DFT results

rhombohedral AlAs2B4P3 (space group R3m, #160), at 6 GPa by revPBE0 -> calculated minimum vertical band gap 3.064 eV